Calculated properties

formula, system, method, remark, result
amorphous Ga-Zn oxide (Ga:Zn = 5:1), "Ga atom (bonded to 5 O; 3.99 Å from the defect) at interstitial H (charge -1; as a hydroxyl; nearest metals Ga at 2.4 Å, Ga at 2.5 Å, Ga at 2.9 Å, Ga at 3.0 Å and Ga at 3.2 Å)", HSE06 on r2SCAN geometries, such values missed their lab check; a learned potential made the glass; metals trap two of the electrons; includes a lasting rearrangement of the glass, nuclear quadrupole coupling constant C_Q of ⁷¹Ga -17.5 MHz
amorphous gallium zinc oxide with an atomic Ga:Zn ratio of 2:1, "Ga atom (bonded to 4 O at 1.82 to 1.88 Å) (the 2nd highest in coupling of 4 such), no defects, quench #3", r2SCAN with semicore states, "such values missed their lab check; a learned potential made the glass; the sign means little, as η is near 1", nuclear quadrupole coupling constant C_Q of ⁷¹Ga -14.6 MHz
amorphous InGaZnO_x (In/Ga/Zn molar ratio 2/3/1), "Ga atom (bonded to 4 O; 3.10 Å from the defect) at interstitial H (charge +1; as a hydroxyl; nearest metals Ga at 2.5 Å, In at 2.7 Å, In at 2.9 Å, Zn at 3.1 Å and Ga at 3.1 Å)", LAK on r2SCAN geometries, such values missed their lab check; a learned potential made the glass, nuclear quadrupole coupling constant C_Q of ⁷¹Ga -10.2 MHz
amorphous In-Ga oxide (In:Ga = 1:2), "Ga atom (with a share of the trapped electrons; neighbours O at 1.90, 1.90 and 1.91 Å; nearest metal Ga at 2.39 Å; 2.25 Å from the defect) at an O vacancy holding one H (charge -1; as H on metal; the missing O was bonded to 3 Ga; nearest metals Ga at 1.9 Å, Ga at 2.2 Å, Ga at 2.5 Å, Ga at 2.5 Å and Ga at 2.9 Å)", r2SCAN, "such values missed their lab check; a learned potential made the glass; metals trap two of the electrons, and in HSE06 such forms are almost never as stable as charge +1; includes a lasting rearrangement of the glass", nuclear quadrupole coupling constant C_Q of ⁷¹Ga -20.7 MHz; η (EFG) 0.33